Computed values

formula & symmetry & case & method & remark & result \\
\hline
reaction TiCpCl3* → TiCl3* + (Cp)* on Al-terminated γ-TiAl(110) precovered with 19.0 Ti per nm² & - & 1.37 nm² of surface per periodic cell & harmonic transition-state theory on RPBE//rev-vdW-DF2 & the barrier may be far too high, as the path may not begin at the reactant's lowest pose; the surface itself rearranges; the layer rearranges into a lower form than its reference; the path may rise further; only an estimate, as no saddle converged; may be too fast, as any rise to the separated fragments isn't counted & log10 of the reaction probability per gas-surface collision at 300 °C 0.0 \\
gaseous WCl3(NH2) & - & name: amidotrichlorotungsten & binary-encounter-Bethe (BEB) theory on G0W0 levels//ωB97X-D3(BJ) & not checked against measurements & maximum total electron-impact ionization cross section 18.7 Å²; electron energy at which the ionization cross section peaks 69 eV \\
N on O's site near the interface of amorphous Al2O3 on amorphous InGaZnO4 & - & 2.7 Å into the amorphous InGaZnO4 from interface 2 & TASK & one site in one model; the defect moves or rebonds away from this site; includes a wider rearrangement of the stack; an unsure charge correction; the same calculation in HSE06 missed its lab check & defect level (+4/-1) above E$_{V}$ of a-InGaZnO$_{4}$ 1.06 eV \\
a-InGaZnO$_{4}$ cooled at a rate of 3 × 10¹² K/s & - & O atom (bonded to 2 Ga and 1 Zn; 3.43 Å from the defect) at an O vacancy (charge +2; the missing O was bonded to 1 Ga and 2 Zn; nearest metals Zn at 2.2 Å, Ga at 2.7 Å, Zn at 2.8 Å, Zn at 3.0 Å and Ga at 3.5 Å) & r2SCAN & such values missed their lab check; a learned potential made the glass; includes a lasting rearrangement of the glass & ¹⁷O quadrupole coupling C_Q (eQV_zz/h) 5.75 MHz; electric field gradient asymmetry parameter 0.36 \\
gallium(III) nitride & - & Ta interstitial, overall spin moment 1 μB when the defect charge is +2, 0 μB when it is +1, metastable arrangement when it is +1 & HISS & the same atoms are lower as another defect; a lower electronic state was found; such values missed their lab check & vertical photoionization energy for electron emission from charge state +1 1.07 eV; vertical luminescence energy for valence-band hole capture, initial defect charge +1 2.99 eV \\
silver interfacial diffusion at the coincidence-lattice interface of Cu(111) against Ti(0001) & - & 4:3 coincidence cell, rotation angle 30°, Ti strained by -0.6% and -0.6% & r2SCAN & this method missed its lab check; an idealized interface; may depend on the cell's width & E$_{seg}$ relative to the most stable bulk Cu site (negative = bound) -0.07 eV \\
vanadium aluminum carbide & P6$_{3}$/mmc, No. 194 & O hopping between interstitial positions, at the energy maximum along the (001) in-plane migration path, 2 Al and 1 V around O & r2SCAN & rough, from a coarse k-mesh & defect relaxation volume 6.7 Å3 \\
α-aluminium oxide & R$\bar{3}$c, No. 167 & Mg-for-Al substitution complexed with a C-for-O substitution, charge -1, spin 1, about C1 symmetry, nucleus: O with 3 Al at 1.81 to 1.99 Å and 1 Mg at 2.08 Å, 2.65 Å from the atom with the most spin & r2SCAN on HSE06 geometries & in a test radical the isotropic part was over 25% off the all-electron value & isotropic ¹⁷O hyperfine constant A$_{iso}$ -17.5 MHz; uniaxial hyperfine constant b of the oxygen-17 nucleus (A∥ = a + 2b) -5.13 MHz \\
the aqueous cleavage of the Si-H bond of SiH2(CH3)-H (a cluster model of hydrogen-rich SiC or SiCO) by F⁻ & - & 3 further explicit waters, etchant at 1 mol/L, associative path & r2SCAN-D4/SMD//B3LYP-D4 & this method missed its lab check & Gibbs free energy of the reactant complex relative to the separated reactants at 25 °C 29.5 kJ mol⁻¹; Gibbs free energy of the first transition state (Si-F bond formation) relative to the separated reactants at 25 °C 74.6 kJ mol⁻¹; free energy of the adduct intermediate relative to the isolated reactants at 25 °C 65.5 kJ mol⁻¹; ΔG‡ of TS2 (Si–H scission with H transfer, 25 °C) measured from the separated reactants 90.6 kJ mol⁻¹; ΔG of the product complex vs. separated reactants (25 °C) -15.0 kJ mol⁻¹ \\
zinc(II) oxide & - & Si-for-Zn substitution complexed with an Ag-for-Zn substitution, charge +2, spin 1/2, about C1 symmetry, nucleus: Zn with 4 O at 1.94 to 2.13 Å, 3.39 Å from the atom with the most spin & r2SCAN on HSE06 geometries & the isotropic part lacks core polarization & isotropic hyperfine coupling constant of ⁶⁷Zn -9.07 MHz; axial component (A∥ − A$_{iso}$)/2 of the ⁶⁷Zn hyperfine tensor -1.29 MHz \\
beta-silicon nitride & - & Ir interstitial, charge -2, spin 1/2, about C3h symmetry, nucleus: Si with 4 N at 1.72 to 1.74 Å, 6.05 Å from the atom with the most spin, mean of 6 alike & HSE06 & this charge is never the stable one; the isotropic part lacks core polarization & ²⁹Si isotropic hyperfine coupling constant -1.15 MHz; ²⁹Si anisotropic HFCC A$_{aniso}$ (A∥ = A$_{iso}$ + 2A_aniso) -0.05 MHz \\
reaction Mo((CH$_{3}$)$_{3}$CN)2(N(CH$_{3}$)$_{2}$)2* → Mo((CH$_{3}$)$_{3}$CN)(N(CH$_{3}$)$_{2}$)2* + (CH$_{3}$)$_{3}$CN* on Mo(321) precovered with 7.8 H per nm² & - & 1.67 nm² of surface per periodic cell & harmonic transition-state theory on r2SCAN+rVV10//rev-vdW-DF2 & the same calculation in rev-vdW-DF2 missed its lab check on clean surfaces' barriers; may be too fast, as any rise to the separated fragments isn't counted & log10 of the forward rate constant in s⁻¹ at 200 °C 10.9; log10 of the forward rate constant in s⁻¹ at 300 °C 11.3; log10 of the forward rate constant in s⁻¹ at 400 °C 11.6; log10 of the reactive sticking coefficient at 300 °C, neglecting site blocking by the layer 0.0 \\
monoclinic zirconium oxide & P2$_{1}$/c, No. 14 & Sr-for-Zr substitution, total spin moment of 1 μB in the +1 charge state and 0 μB in the 0 charge state & DD-r2SCAN & the same atoms are lower as another defect; from an extrapolated curve; such values missed their lab check & reorganization energy in charge state +1, from the optimized geometry of charge state 0 1.30 eV; dimensionless Huang–Rhys coupling constant S for the defect relaxing in charge state +1 from its charge 0 geometry 36 \\
gallium(III) phosphide & - & vacant Ga site complexed with a N-for-P substitution, lowest formation energy configuration for each q & HSE06 & it may have changed its form; not checked against measurements & (-2/-3) transition level above the valence band maximum under -2% biaxial (001) in-plane strain, for the lowest-energy orientation 1.064 eV \\
gaseous Zn(OtBu)2 & - & name: bis(tert-butoxo)zinc & G0W0@ωB97X-D3(BJ)//ωB97X-D3(BJ) & not checked against measurements & BE of occupied level 20 (levels counted from the highest, degeneracies grouped) 22.4 eV; BE of occupied level 21 (levels counted from the highest, degeneracies grouped) 24.7 eV; BE of occupied level 22 (levels counted from the highest, degeneracies grouped) 29.7 eV \\
B-containing symmetric tilt CSL boundary Σ13 (320)[001] in fcc-Cu & - & interstitial segregant, 1.45 atoms/nm² of boundary & r2SCAN & - & minimum B-Cu internuclear distance 2.08 Å; boron solute charge by Bader partitioning -0.36 e; dilation normal to the GB plane relative to the clean GB 0.06 Å \\
α-quartz germanium oxide & P3$_{1}$21, No. 152 & vacant O site complexed with an Y-for-Ge substitution, charge state +1 & r2SCAN & such values missed their lab check & initial-state shift in O 1s core-electron binding energy (ΔCEBE) from its perfect-crystal value, for a single atom 3.3 Å from the defect center 0.78 eV; initial-state shift in Ge 2p core-electron binding energy (ΔCEBE) from its perfect-crystal value, for a single atom 3.5 Å from the defect center 0.58 eV; O 1s binding energy shift from the defect-free crystal in the initial-state approximation, for one atom 3.7 Å from the defect centre (lower value of 2 site types at this distance) -0.92 eV; O 1s BE(defective) − BE(pristine), initial state only, single atom, higher-valued of 2 kinds of site at 3.7 Å from the defect centre 0.91 eV; initial-state shift in Ge 2p core-electron binding energy (ΔCEBE) from its perfect-crystal value, for a single atom 3.7 Å from the defect center 0.81 eV; initial-state shift in O 1s core-electron binding energy (ΔCEBE) from its perfect-crystal value, for a single atom 3.8 Å from the defect center -0.89 eV \\
germanium (100)-(2×1) surface, dimer dangling bonds each saturated by one H & - & reaction Ge-H* + SiH2Cl2 → Ge-Cl* + SiH3Cl (ligand's swap with surface hydrogen), cell cross-section 1.28 nm² parallel to the surface & transition-state theory on r2SCAN+rVV10 & not checked against measurements & log10 k$_{ads}$→TS (k in s⁻¹) at 300 °C 0.7; log10 k$_{ads}$→TS (k in s⁻¹) at 400 °C 2.5 \\
an isolated pair of neutral Lu and Re atoms & - & lowest electronic state found & scalar-relativistic r2SCAN & - & E$_{HOMO}$ at R = 0.9 Å -5.21 eV; E$_{HOMO}$ at R = 1 Å -4.66 eV; E$_{HOMO}$ at R = 1.1 Å -4.32 eV; E$_{HOMO}$ at R = 1.2 Å -4.13 eV; E$_{HOMO}$ at R = 1.3 Å -4.09 eV; E$_{HOMO}$ at R = 1.4 Å -3.79 eV \\
SiHF$_{3}$(a) → SiHF$_{2}$(a) + F(a) on the Pt(111) facet & - & - & rev-vdW-DF2 & not checked against measurements & reaction energy with each species adsorbed separately 1.09 eV \\
clean AlN(000-1)-2×2 with Al adatoms & - & reaction AlCH3(g) → AlCH3* (adsorption of a growth species), 1.00 nm² cell & rev-vdW-DF2//r2SCAN+rVV10 & not checked against measurements & energy of the adsorbed system relative to the separated surface and adsorbate -3.72 eV \\
H⁺ fragment ion production via e⁻ + MgH(NiPr$_{2}$) → Mg(NiPr$_{2}$) + H⁺ + 2e⁻ in the gas phase & - & - & B2GP-PLYP-D3(BJ)//ωB97X-D3(BJ) & not checked against measurements & thermochemical threshold E$_{th}$(0 K) 16.51 eV \\
amorphous phase of In-Ga-Zn-O with 5:1:3 cation stoichiometry & - & O atom (bonded to 4 In; 3.35 Å from the defect) at interstitial H (charge -1; as H on metal; nearest metals Zn at 1.7 Å, In at 1.9 Å, In at 2.7 Å, In at 3.3 Å and Ga at 3.3 Å) & r2SCAN & not checked against measurements; a learned potential made the glass; usually not the lowest form at this charge; without the cell's charged background, about 0.2 eV higher per unit of positive charge; with the core hole its sign may differ & O 1s binding energy shift without final-state effects, relative to the O average in the defect-free film 0.14 eV; initial-state O 1s core-level shift (CLS) from the same atom's binding energy in the pristine structure -0.16 eV \\
Σ5 (210)[001] symmetric tilt GB in CsCl-type RuAl with Cu on Al sites & - & 0.84 solute atoms/nm² & r2SCAN & - & minimum Cu-Al internuclear distance 2.38 Å; minimum Cu-Ru internuclear distance 2.57 Å; dilation normal to the GB plane relative to the clean GB -0.01 Å \\
the reaction H2* → 2 H* on Al-terminated NiAl(100) & - & - & harmonic transition-state theory on r2SCAN+rVV10//rev-vdW-DF2 & the same calculation in rev-vdW-DF2 missed its lab check on barriers & log10 of the forward rate constant in s⁻¹ at 200 °C 8.0; log10 of the forward rate constant in s⁻¹ at 300 °C 8.3; log10 of the forward rate constant in s⁻¹ at 400 °C 8.5; log10 of the reverse rate constant in s⁻¹ at 300 °C, per site at unit coverages 1.6; log10 of the reaction probability per gas-surface collision at 300 °C -3.0 \\
gallium(III) arsenide & - & Si-for-As substitution complexed with a N-for-As substitution, charge -1, Cs symmetry, local vibrational mode: the highest of 6 & HSE06 at r2SCAN's lattice & - & harmonic vibrational frequency (64-site supercell, single k-point) 480 cm⁻¹ \\
W(110) surface reaction step Zn(C$_{2}$H$_{5}$)$_{2}$(s) + WCl$_{6}$(s) → Zn(C$_{2}$H$_{5}$)$_{2}$Cl(s) + WCl$_{5}$(s), with (s) denoting an adsorbed surface species & - & - & harmonic transition-state theory on r2SCAN+rVV10//rev-vdW-DF2 & the same calculation in rev-vdW-DF2 missed its lab check on barriers; only an estimate, as no saddle converged & log10 of the forward rate constant in s⁻¹ at 200 °C, per site at unit coverages 4.6; log10 of the forward rate constant in s⁻¹ at 300 °C, per site at unit coverages 5.9; log10 of the forward rate constant in s⁻¹ at 400 °C, per site at unit coverages 6.9 \\
layered hexagonal (held flat) AlN with Zn on 16.7% of the cation sites and Hf on 16.7% of the cation sites & - & clamped to the wurtzite phase's (0001) plane at -1% biaxial strain, one quasi-random Al32Zn8Hf8N48 cell & r2SCAN+rVV10 & the same calculation in HSE06 missed its lab check & theoretical electronic band gap (counting any defect levels) 1.46 eV \\
amorphous In-Ga-Zn oxide (In:Ga:Zn = 2:1:1) & - & O atom (bonded to 1 Ga and 3 Zn; 2.97 Å from the defect) at an O vacancy (charge +2; the missing O was bonded to 1 In, 2 Ga and 1 Zn; nearest metals In at 1.9 Å, Ga at 2.2 Å, Zn at 2.2 Å, Ga at 2.3 Å and Zn at 2.9 Å) & HSE06 on r2SCAN geometries & such values missed their lab check; a learned potential made the glass & ¹⁷O quadrupole coupling C_Q (eQV_zz/h) -2.03 MHz \\
rutile titania & P4$_{2}$/mnm, No. 136 & Re-for-Ti substitution, overall spin moment 2 μB when the defect charge is +1, 3 μB when it is 0, metastable arrangement when it is +1 & HSE06 & depends on the cell's size; the host also self-traps holes; such energies were too low in their lab check & vertical luminescence energy for valence-band hole capture, initial defect charge 0 1.48 eV; vertical hole photoionization energy of the defect in charge state +1 3.14 eV \\
Ti & P63/mmc & interstitial Li & optB86b-vdW on r2SCAN geometries & not checked against measurements & dissolution energy of Li, referenced to bulk Li 2.74 eV \\
near-interface V_Si at SiO$_{2}$/4H-SiC(11$\bar{2}$0) & - & 4H-SiC side of interface 1, depth 5.3 Å, site with 4 C neighbors & HSE06 & one site in one model; a metastable level; the defect moves or rebonds away from this site; this method missed its lab check; includes rebonding & ε$_{vert}$(0 → -1) − E$_{VBM}$ of 4H-SiC 3.08 eV; E$_{rel}$ (q: 0 → -1, after the vertical transition) 1.10 eV; ε$_{vert}$(-1 → 0) − E$_{VBM}$ of 4H-SiC 1.04 eV; E$_{rel}$ (q: -1 → 0, after the vertical transition) 0.93 eV; mass-weighted distortion ΔQ (0/-1) 9.7 amu^½ Å \\